Computed values

KGdFeO3 (potassium gadolinium iron oxide) (No. 63) | r²SCAN | magnon bandwidth 28 meV
MnFeCrO4 (manganese iron chromium oxide) (No. 91) | r²SCAN | magnon bandwidth 91 meV
intermetallic Hf3Fe2In (No. 123) | r²SCAN | magnon bandwidth 388 meV | spin wave stiffness 1630 meV Å² | exchange stiffness 9.5 pJ/m
intermetallic Ti6Mn5Co (No. 71) | r²SCAN | magnon bandwidth 654 meV
Sr3Fe2N4 (Pnna) | r²SCAN | magnon bandwidth 243 meV | fastest magnon speed 75 km/s
intermetallic ZrNbCo2 (No. 11) | r²SCAN (remark: The state that began with all its spins parallel has moments of quite other sizes, and lies 32 meV per spin above this order in r2SCAN, which is far less than in the model. So its spins don't follow the model, and none of these values can be relied on) | magnon bandwidth 462 meV | fastest magnon speed 130 km/s | slowest magnon speed 48 km/s
BiPdF6 (bismuth palladium fluoride) (No. 225) | r²SCAN | magnon bandwidth 371 meV | spin wave stiffness 2250 meV Å² | exchange stiffness 5.9 pJ/m